First-principles data

(112̄0) SrMgZn₂ surface [R3̄m], thickness t = 4.6 Å | DFT-LDA | density of electronic states g(E) within roughly 0.2 eV on either side of the Fermi level: 0.698 states/eV per atom
ScMo₂Al₂In₂ [Imm2] | HISS | density of electronic states g(E) within roughly 0.4 eV on either side of the Fermi level: 0.356 states/eV per atom | Voigt–Reuss–Hill shear modulus: 81.29 GPa | aggregate Young's modulus Y (VRH): 204.8 GPa | highest phonon frequency at q = 0 for the cell used in the calculation: 350.9 cm⁻¹ | ΔH_mix relative to ScMo₂Al₄ (I4/mmm) and ScMo₂In₄ (I4/mmm): 43.51 meV/atom | isotropic Poisson ratio (VRH): 0.259
InGa2P3 [C2], (100) surface, 5.9 Å film | r2SCAN meta-GGA | ionisation energy: 5.43 eV
Ti2Pt2GaSb [I-42d], (110) surface, 8.6 Å film | DFT (PBEsol) | surface energy: 1.83 J/m²